| Crystal | Case | Method | Remark | Total stretching-mode intensity IIR after the reaction step (surface-normal field) [km/mol] |
|---|---|---|---|---|
| hydroxylated α-Al2O3(0001) surface with 15.3 bridging OH groups per nm² | those unreacted O-H bonds that were held in place (13 per cell) around the step O-H* + (O)2MoF4* → (O)3MoF3* + HF (earlier: MoF6 binds at O-H and loses F as HF, then the grafted group loses F as HF to another O-H), 1.4 nm² cell | finite-field PBEsol | not checked against measurements; the product may have lower forms; each bond is taken as a local mode | 160 |
| Ge(100)-(2×1), with one OH and one H on each dimer, and every OH on the same side of the row | those unreacted O-H bonds that were held in place (2 per cell) around the step O-H* + Hf(NMe2)4 → O-Hf(NMe2)3* + HNMe2, 1.3 nm² cell | finite-field PBEsol | not checked against measurements; another conformer than in r2SCAN+rVV10; the product may have lower forms; each bond is taken as a local mode | 14 |